First-principles data

ωB97M-V//ωB97X-D3(BJ) run on gaseous SnMeEt, name: ethyl(methyl)tin finished: multiplicity of the most stable spin state = 1
PBE0-D3(BJ)//ωB97X-D3(BJ) run on gaseous SiF(OH), name: fluoro(hydroxo)silicon (remark: not checked against measurements; more diffuse functions might bind the anion more; the ion is at best metastable) finished: EA_adiab = 0.08 eV, anion vertical detachment energy = 0.32 eV
PBE0-D3(BJ)//ωB97X-D3(BJ) run on gaseous WCpH2⁻, triplet, anion of: (cyclopentadienyl)dihydridotungsten (remark: the singlet is spin-contaminated, so the true gap may differ much) finished: singlet–triplet electronic energy gap (E_S − E_T) = 0.20 eV
LAK on r2SCAN geometries run on amorphous oxide with a metal composition of In:Ga:Zn = 5:1:6, In atom (bonded to 5 O; 3.37 Å from the defect) at interstitial H (charge -1; as H on metal; nearest metals In at 1.8 Å, Zn at 2.2 Å, Zn at 2.5 Å, Zn at 3.2 Å and In at 3.3 Å) (remark: such values missed their lab check, which had only other elements; a learned potential made the glass; usually not the lowest form at this charge) finished: ¹¹⁵In NQCC (C_Q) = 212 MHz
HSE06 (relaxed in HSE06) run on interstitial F in amorphous In-Ga-Zn oxide (In:Ga:Zn = 5:1:3), at a site where it rests at charge -1 as a fluoride ion, with F bonded to Zn at 2.02 Å, In at 2.33 Å, In at 2.38 Å, Fermi level at the conduction band minimum, against ½F2 (remark: a learned potential made the glass; not checked against measurements; one site in one model) finished: defect formation energy, q = -1 = -2.92 eV
rev-vdW-DF2 run on Mo(NH₃)(CO)₅ adsorbed on the Mo/N-terminated (001) surface of β-Mo₂N (remark: this method missed its lab check) finished: formation energy relative to Mo(s), CH₄(g), H₂O(g), NH₃(g) and H₂(g) = 5.28 eV
r²SCAN run on aluminum (space group Fm-3m), pure shear stress on the (001) plane in the [110] direction finished: interatomic distance of the Al-Al neighbours stretched most by the load at 17.5% strain in shear = 3.053 Å
LAK on r2SCAN geometries run on a-InGaZnO₄, H atom (neighbours In at 1.79 Å (which has 5 O), In at 1.79 Å (5 O); nearest O at 2.45 and 2.49 Å) at interstitial H (charge -1; as H on metal; nearest metals In at 1.8 Å, In at 1.8 Å, Ga at 2.7 Å, Ga at 3.1 Å and In at 3.2 Å) (remark: such values missed their lab check, which had only other elements; a learned potential made the glass; usually not the lowest form at this charge) finished: nuclear quadrupole coupling constant C_Q of ²H = 0.108 MHz, EFG tensor asymmetry = 0.04
RPBE//rev-vdW-DF2 run on reaction SiO* → O* + Si* on Mo/Si-terminated tetragonal MoSi2(110) finished: activation barrier relative to the adsorbed reactant = 0.25 eV, transition-state level on the energy profile, with the gas-phase reactant as zero = -1.47 eV
PBEsol on HSE06 geometries run on zincblende silicon carbide, hydrogen–vacancy complex (Hᵢ–Va_Si), 3C polytype, charge 0, spin 3/2, about C3v symmetry, nucleus: Si with 4 C at 1.88 to 1.89 Å, 4.61 Å from the atom with the most spin, mean of 3 alike (remark: a state with opposed spins is lower; not HSE06's ground state) finished: ∫(ρ↑ − ρ↓) dV over the atom's Voronoi cell = 0.008 electrons
transition-state theory with Eckart tunneling on r2SCAN-D4//ωB97X-D3(BJ) run on gas-phase reaction HfCpCl3 + SiH3OH → Hf(OSiH3)Cl3 + CpH, second reactant: a molecular model of a lone silanol, in its smallest model; surface modeled: silica (remark: not checked against measurements) finished: log₁₀ of the second-order rate constant (cm³ molecule⁻¹ s⁻¹) in the infinite-pressure limit at 100 °C = -21.7, log₁₀ of the second-order rate constant (cm³ molecule⁻¹ s⁻¹) in the infinite-pressure limit at 200 °C = -20.4, log₁₀ of the second-order rate constant (cm³ molecule⁻¹ s⁻¹) in the infinite-pressure limit at 300 °C = -19.5, log₁₀ of the second-order rate constant (cm³ molecule⁻¹ s⁻¹) in the infinite-pressure limit at 400 °C = -18.8
rev-vdW-DF2 run on CH₃NCCH(a) → CH₃N(a) + CHC(a) at the Al-terminated RuAl(100) surface (remark: this method missed its lab check) finished: activation barrier relative to the adsorbed reactant = 1.19 eV